First-principles data

bilayer of WSiGeN4 (N-Si-N-W-N-Ge-N from the bottom) on MoSi2N4 in AbBcBbA CaAbAaC stacking, sites lettered from the bottom, anions in capitals, strained to a common lattice; rev-vdW-DF2 (remark: not checked against measurements); energy vs. the AbBcBbA BcCaCcB stacking: -0.04 meV per unit cell; van der Waals gap (distance between facing atomic planes): 2.993 angstrom; potential step ΔV (upper minus lower vacuum): -699.0 mV; interlayer C-mode frequency (rigid-layer approximation): 16.3 cm-1; LB mode frequency (rigid-layer approximation): 29.2 cm-1
a bilayer of MoSiGeN4 (N-Ge-N-Mo-N-Si-N from the bottom) on MoSi2N4 midway between AbBcBbA BcCaCcB and AbBcBbA CaAbAaC stacking, sites lettered from the bottom, anions in capitals, strained to a common lattice; optB86b-vdW (remark: not checked against measurements); energy vs. the AbBcBbA BcCaCcB stacking: 14.50 meV per unit cell; van der Waals gap (distance between facing atomic planes): 3.018 angstrom; potential step ΔV (upper minus lower vacuum): 573.1 mV